First-principles data

AgCu2Al [P4mm], neutral Ag vacancy, 32-atom cell by DFT-LDA => average DOS within approximately ±0.4 eV of the Fermi level 0.279 states/eV per atom
tetragonal Cu₂Sn [P4/nmm], As dopant on a Sn site, sublattice concentration 1/8 by DFT (PBEsol) => average DOS within approximately ±0.4 eV of the Fermi level 0.312 states/eV per atom
monoclinic VMoNbS₆ [Cm], 2D sheet, thickness 1 layer by rVV10 => CBM depth below vacuum 6.0 eV
RaCa2As2 [P-3m1] by MS0 (remark: doubtful: it includes the strain energy of another functional's geometry) => ΔH_f -1.2 eV per atom
α-Ti₂O₃, In dopant on a Ti site, sublattice concentration 1/16 by MS-PBEl (remark: doubtful: it includes the strain energy of another functional's geometry) => substitution energy E_sub 4.5 eV
orthorhombic CuAg₃V₄O₁₂ [Immm] by PET-MAD-S 1.6 (machine-learned potential) => shear modulus (VRH average) 99.58 GPa, VRH Young's modulus 260.0 GPa, Γ-point frequency of the computational cell's topmost phonon branch 737.2 cm-1, Hill-averaged Poisson ratio 0.305, polycrystalline longitudinal elastic wave velocity v_l 7.416 km/s, aggregate shear-wave velocity V_S 3.927 km/s
Lu₂ZrO₅, film, in (001) orientation,, about 11 Å thick, orientation given in the ordered crystal's axes, with lanthanum in place of the outermost lutetium by HSE06 hybrid DFT => ionization energy 3.8 eV
orthorhombic ordered In₀.₇₅Al₀.₂₅As₀.₅Sb₀.₅ [Pmm2], P dopant on a Sb site (next to 4 In), sublattice concentration 1/8 by LC-ωPBE+SOC => calculated largest eigenvalue gap in the neighborhood of the Fermi level 4.893 eV, calculated energy gap between occupied and unoccupied states 4.893 eV
tetragonal ordered CdS₀.₂₅Se₀.₅Te₀.₂₅ [I4̄2m] by HSE06 hybrid DFT => ΔH_f -0.7 eV per atom
orthorhombic Ti₆V₆Cr₂Cu [Fmmm] by r2SCAN meta-GGA (remark: doubtful) => ΔH_f 0.0 eV per atom
monoclinic ordered Ga₀.₄Al₀.₆As [Cm] by TM => calculated largest eigenvalue gap in the neighborhood of the Fermi level 1.429 eV, calculated energy gap between occupied and unoccupied states 1.429 eV
orthorhombic PdNiAuIn [Pmmm] by DFT (PBEsol) => average DOS within approximately ±0.4 eV of the Fermi level 0.442 states/eV per atom
tetragonal LaVO4 [I41/amd], Pd substituting for V, 1 in 6 by r2SCAN+rVV10 => substitution energy E_sub 11.4 eV
orthorhombic MnFe₃B₄ [Pmm2] by HSE06 hybrid DFT => average DOS within approximately ±0.4 eV of the Fermi level 0.234 states/eV per atom, spin polarization around the Fermi energy -24.78 %, max. atomic spin moment m_s 2.956 μB
monoclinic MgGaAlO₄ [C2/m], Cd dopant on a Ga site, sublattice concentration 1/6 by r2SCAN meta-GGA => substitution energy E_sub 4.6 eV
monoclinic ZrS₃ [P2₁/m] by DD-RSH-CAM => calculated largest eigenvalue gap in the neighborhood of the Fermi level 2.186 eV, calculated energy gap between occupied and unoccupied states 2.186 eV; vs expt.: optical gap = 2.2 eV (ZrSe3 type, optical absorption)
monoclinic Si₂CGe [Cm], neutral missing Si atom (site 6 of 8), 48-atom host supercell by DFT (PBEsol) => average DOS within approximately ±0.4 eV of the Fermi level 0.247 states/eV per atom
TlF, film, in (010) orientation,, thickness ~9 Å, In replacing the outermost Tl atoms by r2SCAN meta-GGA => CBM depth below vacuum 3.1 eV
triclinic Na₄TiO₄ [P1̄], neutral missing O atom (site 4 of 4), 36-atom host supercell by TASK => calculated largest eigenvalue gap in the neighborhood of the Fermi level 3.077 eV, calculated energy gap between occupied and unoccupied states 2.359 eV
rhombohedral InGa₅AlAs₇ [R3m], neutral missing Ga atom (site 2 of 5), relative to the pure elements, supercell of 42 atoms by r2SCAN+D3(BJ)-ATM (remark: doubtful: it includes the strain energy of another functional's geometry) => formation energy E_f 3.9 eV
In3Ga2Al3As8 [Cm], Sn substituting for Al (site 1 of 3), 1 in 9 by r2SCAN+D3(BJ) (remark: doubtful) => substitution energy E_sub 1.8 eV
(110) monoclinic Mn₂Sn₃O₈ surface [C2/m], 10.5 Å slab by DFT (PBEsol) => net magnetization 0.8 μ_B/atom
monoclinic Au₇CdInGa₂ [C2] by DFT (PBEsol) => mass density 14.12 g/cm³, average nearest-neighbour interatomic distance 2.692 Å, lattice constant a 10.13 Å, unit-cell parameter b 9.164 Å, c 4.841 Å, angle β between the conventional lattice vectors a and c 114.0 degrees
tetragonal V₆ZnHgN [I4/mmm] by r2SCAN meta-GGA => volume per atom 13 Å³ per atom
tetragonal ordered ZrSn₀.₅Si₀.₅Te [P4̄m2], neutral missing Te atom, 24-atom host supercell by revM06 (remark: doubtful) => calculated largest eigenvalue gap in the neighborhood of the Fermi level 1.199 eV, calculated energy gap between occupied and unoccupied states 1.199 eV
(010) orthorhombic V₅Ge surface [Cmmm], 12.2 Å slab by HSEsol+SOC => average DOS within approximately ±0.2 eV of the Fermi level 0.597 states/eV per atom
(010) monoclinic Co₄Al₅Si surface [C2/m], 4.0 Å slab by r2SCAN meta-GGA => surface formation energy 2.0 J/m²
monoclinic RhClI₂ [C2/m], 2D sheet, N = 2 layers by PET-MAD-S 1.6+D3(BJ) (machine-learned potential) => cleavage energy E_cl 0.3 J/m²
WPt2Si3 [Pmc21] by MACE-MPA-0 (machine-learned potential) => ΔH_f -0.5 eV per atom
Ca6GaAl, (100) film, about 13 Å thick ({110} on the underlying tetragonal axes), with Cd for the outermost Al by HISS+SOC => calculated band-gap energy 0.0 eV
(110) tetragonal Gd₂AgZn surface [P4/mmm], 10.1 Å slab by DFT (PBEsol) => average nearest-neighbour interatomic distance 2.996 Å, distance between the top and bottom atomic planes of the slab 7.666 Å, minimum nearest-neighbour distance 2.983 Å
(110) tetragonal CoNi₄ surface [I4/m], 11.6 Å slab by HSE06 hybrid DFT => calculated band-gap energy 0.0 eV